Computed values

Within rev-vdW-DF2, the band of the Si-O stretch of OH bonded to Si (mixed with the motion of the slab's own bonds; the higher in wavenumber of 2 such; 2 modes per cell) at the reacting site before the step O-HfCl3* + MeNH2 → O-HfCl2(NHMe)* + HCl (earlier: HfCl4 binds at O-H and loses Cl as HCl) on (101) surface of α-cristobalite SiO2 with 4.9 Q³ silanols/nm² (1.6 nm² supercell) (remark: such values missed their lab check in r2SCAN+rVV10) is found to have an intensity-weighted mean harmonic frequency of 958 cm⁻¹.

The band of the antisymmetric N-H stretch of weakly hydrogen-bonded NH2 bonded to two Hf (2 modes per cell) at the reacting site after the step N-H* + HfCl4 → N-HfCl3* + HCl on aminated monoclinic HfO2(001) with surface densities of 3.8 bridging NH2/nm² and 3.8 bridging OH/nm² (1.1 nm² supercell) was studied in r²SCAN+rVV10 (remark: such values missed their lab check in r2SCAN+rVV10; the product may have lower forms), where its intensity-weighted mean harmonic frequency equals 3525 cm⁻¹ and its ν̃_harm with H replaced by ²H equals 2592 cm⁻¹.